Calculated properties

magnesium aluminium oxide spinel by GW (G₀W₀@r2SCAN) => calculated energy band gap 8.45 eV
ZrCuSiP (space group P4/nmm, #129), (100) slab, t_film = 5.3 Å by PBEsol => surface energy γ 2.10 J m-2
Mn2Ge, (10-10) film, about 14 Å thick, with Ni for the outermost Mn by LDA => work function φ 5.14 eV
Rh3Ni2Pt2 (space group Cmcm) by PBEsol => formation enthalpy -0.01 eV/atom
MgZrRuRh (space group F-43m, #216), (110) slab, t_film = 6.7 Å by r2SCAN+D3(BJ)-ATM => work function φ 4.32 eV
Ti2Nb3Ru5 (space group C2/m), (100) surface, 6.5 Å film by r2SCAN => mean distance to the closest neighbouring atom 2.549 Å, z_max − z_min of the slab's atomic positions 4.995 Å, shortest interatomic distance d_min 2.490 Å
NbVRu2 (space group P4/mmm, #123), neutral niobium vacancy (Vac_{Nb}), supercell size: 32 atoms, reference: pure elements by r2SCAN => formation energy 2.53 eV
Ir4As4Te3Se (space group R3) by HLE16 => average electron effective mass 0.33 m₀
HfPd6Ag (space group P4/mmm, #123) by r2SCAN => cell length a 3.975 Å, unit cell dimension c 7.939 Å
BeTlBr3 (space group C2/m, #12), (001) slab, t_film = 16.3 Å by r2SCAN => ionization potential (IP) 6.89 eV
MgCdZn4O6 (space group C2/m, #12), (100) slab, t_film = 13.0 Å by MACE-MPA-0 (machine-learned potential) => surface energy γ 0.75 J m-2
SnPtS2Se2, neutral S-on-Se antisite (next to 1 Pt and 2 Sn) in a sheet, 36-atom cell by PBEsol => calculated max. energy gap near E_F 0.934 eV, calculated HOMO-LUMO energy gap ΔE_HL 0.934 eV
LaGa6Al (space group P4/mmm, #123), thallium substituting for aluminum (Tl_{Al}), sublattice concentration 1/4 by PBEsol => substitution energy 1.03 eV
ordered Zr0.5Ti0.5Fe (space group P4/mmm, #123), (110) slab, t_film = 4.3 Å by r2SCAN (remark: doubtful) => work function φ 3.78 eV
Al6AsSb5 (space group C2, #5), (100) slab, t_film = 19.3 Å by r2SCAN => calculated minimum direct energy gap 0.961 eV
Rb4Au2O (space group C2/m) by vdW-DF-cx => average electron effective mass 0.66 m₀
metallic silver, (311) thin film, ~10 Å thick, outermost Ag replaced by Pd by HSE06 (remark: doubtful) => work function φ 4.64 eV
Mn2Fe2PdNi5 (space group Pmmm, #47) by PBEsol+SOC => calculated energy band gap 0.00 eV
BaSrRu2Ir2O12 (space group C2, #5) by MACE-MPA-0 (machine-learned potential) => Hill shear modulus 29.24 GPa, E_Hill 78.44 GPa, maximum zone-centre phonon frequency ω_max of the modelled cell 571.1 cm-1, alloy formation enthalpy from the P312 parent compounds SrRuIrO6 and BaRuIrO6 3.849 meV/atom, Poisson's ratio ν_H in the Hill approximation 0.342, polycrystalline longitudinal sound velocity 4.471 km/s
atokite (Pd3Sn), calcium substituting for tin (Ca_{Sn}), sublattice concentration 1/8 by PBEsol => substitution energy 0.28 eV
RuNbO4 (space group P-42_1m, #113), (100) slab, t_film = 9.6 Å by PBEsol => work function φ 6.16 eV
Zr2N2Te (space group P-3m1, #164), neutral tellurium vacancy (V_{Te}), supercell size: 30 atoms, reference: pure elements by rev-vdW-DF2 (remark: doubtful: it includes the strain energy of another functional's geometry) => formation energy 2.28 eV
SrBi2O6 (space group P-31m), Cu substituting for Bi, 1 in 6 by PBEsol => substitution energy 3.77 eV
Ti3Ir4In (space group P4/mmm) by r2SCAN => DOS near E_F (about ±0.4 eV) 0.586 states/eV per atom
BaRuP (space group P4/nmm), (100) surface, 4.0 Å film by r2SCAN+rVV10 (remark: doubtful) => DOS near E_F (about ±0.2 eV) 1.020 states/eV per atom
YTiNbIr2 (space group I-4m2, #119) by rev-vdW-DF2 (remark: doubtful: it includes the strain energy of another functional's geometry) => formation enthalpy -0.68 eV/atom
Ag3Cu2Al5 (space group Cm), Ga substituting for Al (next to 1 Ag, 6 Al and 5 Cu), 1 in 15 by PBEsol => substitution energy 0.11 eV
lanthanum orthovanadate (space group I4_1/a, #88), (001) slab, t_film = 8.9 Å by LDA => ionization potential (IP) 7.04 eV
HfPd2Ag (space group P4/mmm), neutral H interstitial, 32-atom cell, from the pure elements by vdW-DF3-opt2 (remark: doubtful: it includes the strain energy of another functional's geometry) => formation energy 0.31 eV
V4CuTe8 (space group F-43m, #216) by HSE06 => DOS near E_F (about ±0.4 eV) 0.225 states/eV per atom, spin polarisation in the vicinity of the Fermi level -24.87 %, max. atomic spin moment m_s 2.003 μB
ZrTiB (space group Cm, #8) by mBEEF => volume 14.9 Å^3/atom
SnGe5Si8 (space group Cm, #8), neutral germanium vacancy (V_{Ge}) (next to 3 Ge and 1 Si), supercell size: 42 atoms by TM (remark: doubtful: the moment doesn't fit the electron count, so bands are partly filled on this k-mesh) => total spin magnetic moment of the cell 1.164 μB, max. atomic spin moment m_s 0.167 μB